bare Ru(0001) vs. a-SiO<sub>2</sub> (4.1 OH/nm²), initial uptake of RuO4 after the inhibitor CF3COOH (100 Pa; a layer with a one-molecule gap in each cell wherever it stays), precursor supplied at 10 Pa / transition-state theory on rev-vdW-DF2//r2SCAN+rVV10 (no better than guessing on published processes) (remark: this method missed its lab check on sticking probabilities; first steps on ideal surfaces, not a film's selectivity; one patch of a glass that a learned potential made; the limits are for a further step that takes 1 s or no time; the slab has a lower form; this approach missed its lab check on selectivity) / lower limit of log10 of the uptake rate on Ru(0001) over that on SiO2 (150 °C) -3.5 / upper limit of log10 of the uptake rate on Ru(0001) over that on SiO2 (150 °C) 9.0